Simulation summary

| crystal | system | method | r(Zn–N) for the bond made in the reaction [Å] | Zn-N Mayer bond order (bond formed by the reaction) |
|---|---|---|---|---|
| reactant complex of the gas-phase ligand exchange Hf(N(CH3)2)4 + Zn(C2H5)2 → Hf(N(CH3)2)3(C2H5) + Zn(N(CH3)2)(C2H5) | singlet spin state | ωB97X-D3(BJ) | 2.37 | 0.16 |